Simulation summary

hexagonal MgIn<sub>2</sub>SiO<sub>6</sub> (P-6m2, No. 187) was studied in PBE+D3(BJ), where its calculated band gap equals 0.51 eV. monoclinic PtPd<sub>5</sub>Ge<sub>2</sub>Si (Pm, No. 6) (uniaxial strain ε = -2% along [100]) was studied in PBE, where its volume equals 15.2 Å³ per atom. Within PET-MAD-S 1.6 (machine-learned potential), tetragonal ordered Cd<sub>0.5</sub>Zn<sub>0.5</sub>Te (I-42d, No. 122) is found to have an elastic Debye temperature of 186.1 K. L10 NiPd was studied in PBE, where its lattice constant a equals 2.712 Å, its lattice constant c equals 3.607 Å, its density equals 10.34 g/cm³, its mean distance to the nearest neighbour equals 2.632 Å and its shortest distance from Pd to another atom equals 2.632 Å. trigonal ScGe<sub>2</sub>SbTe<sub>5</sub> (P3m1, No. 156) was studied in PBE+rVV10L, where its hole mass (harmonic mean over directions) equals 0.177 m_e. Within r2SCAN, trigonal Cd<sub>5</sub>HgS<sub>5</sub>Se (P3m1, No. 156) (under 0.5 GPa) is found to have a volume of 25.8 Å³ per atom. Within r2SCAN, rhombohedral La<sub>2</sub>PbHfO<sub>6</sub> (R-3, No. 148) (under 8 GPa) is found to have a hole mass (harmonic mean over directions) of 0.881 m_e. Within PBE, cubic Al<sub>2</sub>Mo (Fm-3m, No. 225) is found to have an energy of formation of 0.45 eV per atom. monoclinic RuCoNiGe<sub>6</sub> (C2, No. 5) was studied in PBEsol, where its density of states within about 0.4 eV of the Fermi level equals 0.450 states/eV per atom. trigonal Ge<sub>2</sub>VSbSe<sub>5</sub> (P3m1, No. 156) was studied in HSE03, where its net moment equals 0.22 μB per atom. monoclinic PtPd<sub>2</sub>NiSi<sub>4</sub> (Pm, No. 6) was studied in PBEsol, where its volume equals 14.0 Å³ per atom. monoclinic ordered Cd<sub>0.5</sub>Hg<sub>0.5</sub>S (Cm, No. 8) (uniaxial strain ε = -1% along [100]) was studied in r2SCAN, where its volume equals 25.8 Å³ per atom. A freestanding sheet of MoSTe (uniaxially strained by +2% along a shortest lattice vector) was studied in PET-MAD-S 1.6 (machine-learned potential), where its energy relative to the unstrained cell equals 3.977 meV/atom and its uniaxial stress, positive in tension equals 1.890 N/m. Within vdW-DF-cx, trigonal HfZrTiO<sub>6</sub> (P3m1, No. 156) (remark: doubtful: it includes the strain energy of another functional's geometry) is found to have an energy of formation of -3.48 eV per atom. monoclinic Mg<sub>3</sub>Al<sub>2</sub>N<sub>4</sub> (C2/c, No. 15) was studied in r2SCAN0, where its calculated smallest direct gap equals 5.267 eV. Within SevenNet-l3i5 (machine-learned potential), monoclinic ordered Ga<sub>0.625</sub>Al<sub>0.375</sub>N (Cm, No. 8) (uniaxial strain ε = +1.5% along [001]) is found to have an energy relative to the unstrained cell of 2.088 meV/atom and a uniaxial stress, positive in tension of 3.966 GPa. Within r2SCAN, Cd2STe (P3m1) is found to have a volume of 30.2 Å³ per atom. orthorhombic TiNbRu<sub>2</sub> (Pmma, No. 51) was studied in PBE, where its energy of formation equals -0.48 eV per atom. Ru3IrO8 (C2/m) (-1.5% biaxial strain in the (001) plane) was studied in r2SCAN, where its density of states within about 0.4 eV of the Fermi level equals 0.496 states/eV per atom, its energy relative to the unstrained cell equals 4.830 meV/atom and its mean in-plane stress, positive in tension equals -4.784 GPa. Cs3BrI2 (C2/m) (+2% biaxial strain in the (010) plane) was studied in PBEsol, where its volume equals 44.6 Å³ per atom. rhombohedral Ta<sub>3</sub>Ti<sub>2</sub>V<sub>2</sub>C<sub>7</sub> (R-3m, No. 166) was studied in PBEsol, where its volume equals 10.0 Å³ per atom. Within HSE06@PBE, monoclinic ordered Sn<sub>0.5</sub>Si<sub>0.5</sub>O<sub>2</sub> (C2/m, No. 12) is found to have a calculated smallest direct gap of 4.567 eV. Within LDA, orthorhombic PbZnSeTe (Fmmm, No. 69) (under 6 GPa) is found to have a density of states within about 0.2 eV of the Fermi level of 0.451 states/eV per atom. orthorhombic Zr<sub>2</sub>CN (Pmmn, No. 59) was studied in SCAN, where its density of states within about 0.4 eV of the Fermi level equals 0.216 states/eV per atom. Within LDA, CuPt-type In<sub>0.5</sub>Al<sub>0.5</sub>P is found to have a volume of 22.6 Å³ per atom. CoZn (P-6m2) was studied in revPBE (remark: without LO-TO splitting), where its top optical phonon equals 270 cm⁻¹. Within PBE+D3(BJ), trigonal selenium (P3<sub>1</sub>21, No. 152) (under biaxial strain of -0.75% in the (0001) plane) is found to have a mean electron mass of 0.08 electron masses. monoclinic WReTe<sub>4</sub> (P2<sub>1</sub>/m, No. 11) (under 6 GPa) was studied in PBE+D3(BJ), where its volume equals 22.4 Å³ per atom. Within r2SCAN+rVV10, orthorhombic lead metastannate (Cmcm, No. 63) is found to have a bulk modulus of 106 GPa. Within PBEsol, tetragonal MgCoNi<sub>2</sub>C (P4/mmm, No. 123) (+1.5% [100]/[001] shear strain) is found to have a density of states at the Fermi level of 0.681 states/eV per atom, an energy relative to the unstrained cell of 0.638 meV/atom and a shear stress of 1.246 GPa. Within AM05, orthorhombic ordered Sn<sub>0.25</sub>Ge<sub>0.25</sub>Si<sub>0.5</sub>O<sub>2</sub> (Pmmm, No. 47) (uniaxial strain ε = +0.5% along [010]) is found to have a mean electron mass of 0.30 electron masses. Within PBEsol, CdCuO2 (P-4m2) (remark: without LO-TO splitting) is found to have a top optical phonon of 565 cm⁻¹.